First-principles data

At the r2SCAN level, an O vacancy near the interface of SiO2 on the polar faces of GaN (5.9 Å into the amorphous SiO2 from interface 2, the N face, (000-1), of GaN against SiO2, at a site bonded to 2 Si, Fermi level at the VBM of GaN, against O2 molecules) (remark: one site in one model; not checked against measurements) shows a formation energy for a defect charge of 0 of 5.87 eV.

At the RPBE//rev-vdW-DF2 level, SiHOH adsorbed on Si-terminated Mo3Si(110) (remark: the same calculation in rev-vdW-DF2 missed its lab check; some starts fell apart, so it may be short-lived) shows a ΔE_f (vs. H2O(g), SiH4(g), H2(g)) of -1.19 eV.

At the optB88-vdW//rev-vdW-DF2 level, CH3CH2C on Mo(110) (remark: the same calculation in rev-vdW-DF2 missed its lab check) shows a formation energy with CH4(g) and H2(g) as reference states of 1.24 eV.

At the DD-PBE0 level, amorphous indium gallium oxide (3:1 In:Ga) with one O replaced by N (on O site, pre-defect bond distances to Ga/In/In = 1.82/2.23/2.24 Å, E_C − E_F = 0, w.r.t. ½N2 and ½O2) (remark: a learned potential made the glass; not checked against measurements, and a related check on crystals missed; a single hole may be bound too weakly; one site in one model) shows an energy of formation for charge state 0 of 4.47 eV.

At the HISS level, interstitial H near the Si(001)/Al2O3 interface (1.5 Å into the amorphous Al2O3 from interface 2, the lower (001) face of Si against Al2O3, bonded to 1 O at charge +1, bonded to 1 Si at charge -1, Fermi level at the VBM of Si, against H2 molecules) (remark: one site in one model; its depth differs with its charge; not checked against measurements) shows a formation energy for a defect charge of -1 of 1.41 eV.

At the rev-vdW-DF2 level, SiOCH3 adsorbed on Si-terminated TaSi2(10-12) (remark: this method missed its lab check) shows a formation energy relative to CH4(g), H2O(g), SiH4(g) and H2(g) of -0.38 eV.

At the r2SCAN+rVV10//rev-vdW-DF2 level, CH3C(CH)NH2 on the mixed aluminum/nickel-terminated NiAl (110) surface (remark: the same calculation in rev-vdW-DF2 missed its lab check) shows a ΔE_f (vs. CH4(g), NH3(g), H2(g)) of 2.89 eV.

According to r2SCAN+rVV10//rev-vdW-DF2, CH3CH2O(ads) on PhEt/Ru(0001) (PhEt coverage 1.3 nm⁻²) (1.59 nm² cell, PhEt: ethylbenzene) (remark: the same calculation in rev-vdW-DF2 missed its lab check on clean surfaces) has a ΔE_f (vs. CH4(g), H2O(g), H2(g)) of 0.94 eV.

According to HISS, interstitial Cl in amorphous In-Ga-O with an In/Ga atomic ratio of 2/1 (site that at charge -1 holds Cl as chloride bridging one Ga cation at 2.57 Å and two In cations at 2.77 and 2.95 Å, Fermi energy at the conduction band bottom, half of one Cl2 molecule as reference) (remark: a learned potential made the glass; not checked against measurements; one site in one model; includes a lasting rearrangement of the glass) has an energy of formation for charge state -1 of -1.31 eV.

According to HISS, a defect of charge +2 consisting of holes self-trapped as a peroxide in non-crystalline Ga2O3 (on atoms within a few Å of an O site at the top of the valence band, originally bonded to Ga at 1.76 Å, Ga at 1.83 Å, Fermi level at the conduction band minimum, against the perfect film) (remark: a learned potential made the glass; not checked against measurements, and a related check on crystals missed; one site in one model) has an energy of formation for charge state +2 of 5.28 eV.

At the rev-vdW-DF2 level, SiN on the Si-terminated (111) surface of NiSi2 (remark: this method missed its lab check) shows a ΔE_f (vs. NH3(g), SiH4(g), H2(g)) of 0.53 eV.

According to optB88-vdW//rev-vdW-DF2, SiHI2 adsorbed on Si-terminated C54-TiSi2(111) (remark: the same calculation in rev-vdW-DF2 missed its lab check) has a ΔE_f (vs. HI(g), SiH4(g), H2(g)) of -2.49 eV.

According to rev-vdW-DF2, AlClF on the Al-terminated (100) surface of RuAl (remark: this method missed its lab check) has a ΔE_f [Al(s), HCl(g), HF(g), H2(g) reference] of -3.48 eV.

At the HSE06 (relaxed in HSE06) level, one Cl atom replacing one O atom in amorphous In-Ga-Zn oxide (In:Ga:Zn atomic ratio 5:1:6) (O site, host d(O–Zn) = 1.91, 1.93, 1.94, 1.98 Å, E_F = E_CBM, μ = ½E(Cl2) and ½E(O2)) (remark: a learned potential made the glass; not checked against measurements; one site in one model) shows an energy of formation for charge state +1 of 1.81 eV and an energy of formation for charge state -1 of 2.85 eV.

According to r2SCAN+rVV10//rev-vdW-DF2, SiBrI2 on the Si-terminated (10-12) surface of NbSi2 (remark: the same calculation in rev-vdW-DF2 missed its lab check) has a formation energy relative to HBr(g), SiH4(g), HI(g) and H2(g) of -3.56 eV.

At the optB88-vdW//rev-vdW-DF2 level, SiF2I adsorption on Ni-terminated δ-Ni2Si(100), axes ordered b < a < c (remark: the same calculation in rev-vdW-DF2 missed its lab check; a bond is so stretched that an adsorbate may be little more than its pieces) shows a formation energy relative to HF(g), SiH4(g), HI(g) and H2(g) of -5.24 eV.